First-principles data

formula  space group  method  result
LiPdCl4  P-1  r2SCAN+rVV10  electron effective mass along a direction 7° from [1−10] 1.7 m_0; electron effective mass along a direction 25° from [110] 3.7 m_0; effective electron mass at 7° to the ab-plane normal 18 m_0
SrSn3S4  Pm  r2SCAN+rVV10  me* along b 0.24 m_0; me* at 8° from the (100) plane normal 0.29 m_0; effective mass mn* for electrons 8° away from the c axis 0.46 m_0
LaNiIrO6  P312  r2SCAN+U  conduction-band effective mass parallel to the ab plane 2.7 m_0; electron effective mass along c 1.7 m_0
C10H9N3OS  P-1  r2SCAN+rVV10  effective electron mass at 14° to the ab-plane normal 7.2 m_0; electron effective mass at 20° from the b axis 17 m_0; electron effective mass along a direction 10° from [100] 39 m_0
Rb2Mn(SO4)F3  P21/c  r2SCAN+U  effective electron mass along a* 20 m_0
Li3PoO3(OH)  P21/m  r2SCAN+rVV10  me* at 2° from the (100) plane normal 1.1 m_0; me* along b 1.8 m_0; effective mass mn* for electrons 2° away from the c axis 4.5 m_0
C10H16BrCuN4Se2  C2/c  r2SCAN+rVV10  me* along b 3.4 m_0; electron effective mass along a direction 7° from [100] 4.3 m_0; effective electron mass at 7° to the ab-plane normal 6.7 m_0
La2Se2S  Cmc21  r2SCAN+rVV10  effective mass of electrons along the crystallographic a axis 0.43 m_0; me* along b 0.49 m_0; electron effective mass along c 0.54 m_0
ordered Cs0.5Rb0.5AlF4  R-3  r2SCAN meta-GGA  conduction-band effective mass parallel to the ab plane 0.55 m_0; electron effective mass along c 0.60 m_0
C11H14N4O9Zn  P-1  r2SCAN+rVV10  electron effective mass along a direction 8° from [100] 7.0 m_0; effective electron mass at 8° to the ab-plane normal 24 m_0
C8H6O2  P21/c  r2SCAN+rVV10  effective mass mn* for electrons 6° away from the c axis 3.6 m_0; me* along b 4.7 m_0; me* at 6° from the (100) plane normal 6.6 m_0
Li3NbO4  P2/c  r2SCAN meta-GGA  effective electron mass at 16° to the ab-plane normal 1.4 m_0; me* along b 2.1 m_0; electron effective mass along a direction 16° from [100] 3.2 m_0
NaAlVF6  P-31c  r2SCAN+U  conduction-band effective mass parallel to the ab plane 0.58 m_0; electron effective mass along c 0.61 m_0
MgTa2N4  Cmcm  r2SCAN meta-GGA  effective mass of electrons along the crystallographic a axis 0.35 m_0; electron effective mass along c 1.4 m_0; me* along b 1.6 m_0
Cs2Co2Mo3O12  P212121  r2SCAN+U  me* along b 13 m_0; effective mass of electrons along the crystallographic a axis 20 m_0
Ho2CrS4  Pca21  r2SCAN meta-GGA  me* along b 0.34 m_0; effective mass of electrons along the crystallographic a axis 1.1 m_0; electron effective mass along c 1.2 m_0